Computed values

| compound | symmetry | functional | electronic density of states near the Fermi level (within about 0.4 eV) [states/eV per atom] |
|---|---|---|---|
| Au$_3$In$_5$Sn | P3m1, trigonal | DFT-r2SCAN | 0.326 |